First-principles data

* amorphous InGaZnO4 of low density (4.75 g/cm³), O atom (bonded to 2 In and 1 Ga; 3.12 Å from the defect) at an O vacancy holding one H (charge +1; as H on metal; the missing O was bonded to 2 In and 1 Ga; nearest metals Ga at 1.8 Å, In at 2.3 Å, In at 2.7 Å, Zn at 3.2 Å and In at 3.5 Å): r2SCAN meta-GGA (remark: not checked against measurements; a learned potential made the glass; without the cell's charged background, about 0.2 eV higher per unit of positive charge; with the core hole its sign may differ) initial-state O 1s core-level binding energy shift relative to the O average in the defect-free film 0.77 eV, defect-induced initial-state shift in the O 1s binding energy of the same atom 0.33 eV